Simulation summary

Compound	Symmetry	Functional	Volume [Å3/atom]
Cs2ZrSeCl4	P4/mmm	DFT (r2SCAN)	36.6